First-principles data

Calculations on an ordered alloy with germanium at a site fraction x = 1/8 on the gallium sublattice of gallium monoarsenide in F-43m (charge-neutral Ga7GeAs8 cell with F-43m symmetry, under [111] uniaxial tensile stress, remaining stresses zero) with DFT-PBEsol yield a Cauchy stress at 1% tensile strain of 0.78 GPa, a Cauchy stress at 2.5% tensile strain of 2.20 GPa, a Cauchy stress at 5% tensile strain of 4.56 GPa, a Cauchy stress at 7.5% tensile strain of 6.79 GPa, a Cauchy stress at 10% tensile strain of 8.75 GPa and a Cauchy stress at 12.5% tensile strain of 10.3 GPa.
Calculations on the reactant complex of the gas-phase oxidative addition Ru(cymene) + SiH2Cl2 → Ru(SiH2Cl)(cymene)Cl (triplet; cymene: p-cymene) with r²SCAN-D4//ωB97X-D3(BJ) (ωB97X-V for some structures) (remark: not checked against measurements) yield a ΔH_298 with respect to the isolated reactants of -18.2 kJ mol⁻¹.
With RPBE on rescaled r²SCAN geometries, we obtain for a free-standing 1.07 nm thick (111) film of NiAl in Pm-3m (13 atomic layers, both faces Al-terminated) (remark: not checked against measurements) an energy ΔE above the bulk crystal at T = 0 K with Al metal as the reservoir for atoms in excess of stoichiometry of 0.190 eV/atom and an E_excess/A_nominal at 0 K (surplus atoms vs. metallic Al) of 1.34 J/m2.
Calculations on a Si atom (bonded to 4 O at 1.61 to 1.63 Å; 5.4 Å into the amorphous SiO2 from the interface) in a stack of SiO2 on 4H-SiC(11-20) with r²SCAN ΔSCF on HSE06 geometries (remark: atoms' shifts narrowly missed their lab check; one small model of the interface; the frozen core made Si's shifts 12% too large in test molecules; includes this model's interface dipole) yield a Si 2p binding energy shift relative to the average inside the 4H-SiC of 2.67 eV.
Calculations on monoclinic P21/c Hf0.5Zr0.5O2 with uncompensated V_O on 1.56% of the O sites (stress-free, Hf16Zr16O63 SQS supercell, one configuration) with r²SCAN+rVV10 (remark: not checked against measurements) yield a bulk modulus K (VRH) of 170 GPa and a G_VRH of 97 GPa.
With ωB97M-V/SMD//B3LYP-D4 with no outer waters, we obtain for IrCl(H2O)5²⁺ (aq) (singlet with an octahedral ligand arrangement) (remark: a structure keeps a stray imaginary mode) an orbital energy of the HOMO of -9.918 eV, a LUMO level (possibly a diffuse orbital) of 0.252 eV, a solvation energy from a continuum solvent model of -992.8 kJ mol⁻¹ and an electric dipole moment with respect to the center of mass of 10.27 D.
With transition-state theory with Eckart tunneling on PW6B95-D3(BJ)//ωB97X-D3(BJ), we obtain for the gas-phase oxidative addition RhCl(CO) + SiH2Cl2 → Rh(SiH2Cl)Cl2(CO) (remark: the same calculation in ωB97M-V missed its lab check on rates; a lower saddle may exist; needs a change of spin, so may be far slower; overstated, as the saddle lies below the reactants; may be far slower at low pressure) a log10 k_HPL (singlet pathway, T = 100 °C, k in cm³/molecule/s) of -10.6, a log10 k_HPL (singlet pathway, T = 200 °C, k in cm³/molecule/s) of -11.4, a log10 k_HPL (singlet pathway, T = 300 °C, k in cm³/molecule/s) of -11.9 and a log10 k_HPL (singlet pathway, T = 400 °C, k in cm³/molecule/s) of -12.3.
With r²SCAN-D4/SMD//B3LYP-D4, we obtain for hydrolysis of Si(OH)3–OSiH3 (a cluster mimicking SiO2) at the Si–O bond promoted by H3PO4(aq) (1 M etchant, 3 more waters treated explicitly, associative channel) (remark: this method missed its lab check; the change with temperature is unreliable) a log₁₀(k_TST/s⁻¹) per bond (80 °C, [etchant] = 1 M) of 0.1 and a log₁₀(k_TST/s⁻¹) per bond (160 °C, [etchant] = 1 M) of 0.3.
With binary-encounter-Bethe (BEB) theory on Hartree-Fock orbitals with an ωB97M-V threshold, we obtain for gaseous SnHMe (name: hydrido(methyl)tin) (remark: not checked against measurements) a total ionisation cross section σ_ion for 70 eV electrons of 8.10 Å², a total ionisation cross section σ_ion for 100 eV electrons of 7.44 Å², a total ionisation cross section σ_ion for 200 eV electrons of 5.44 Å², a total ionisation cross section σ_ion for 500 eV electrons of 3.00 Å² and a total ionisation cross section σ_ion for 1000 eV electrons of 1.77 Å².
Calculations on a Pca2_1 HfO2 (111) slab in vacuum (4 cation layers) (polar axis along c, clean surfaces) with HSE06 on r²SCAN+rVV10 geometries (remark: this method missed its lab check; the k-mesh can miss a band edge) yield a bulk-based ionization potential (IP) of the positive polar face of 7.18 eV and an ionisation energy I from bulk E_v at the surface with negative bound charge of 9.05 eV.
With PBE0-D3(BJ) on r²SCAN+rVV10 geometries, we obtain for one H2 molecule in borosilicate glass with four B to 15 Si (modelled as Si30B8O72) (remark: not checked against measurements; the glass is a bond-switching model) an E_sol (most stable site, vs. free gas, < 0 if bound, median of 5 cells) of -0.15 eV.
With r²SCAN+rVV10, we obtain for a Pca2_1 Hf0.5Zr0.5O2 (011) slab in vacuum (10 cation layers) (polar axis: c, ordering: alternate Hf and Zr planes, adsorbates: none) (remark: not checked against measurements; it may have no barrier to the lower form; only metastable) a difference in vacuum energy level, positively poled face minus negatively poled face of -2.46 eV.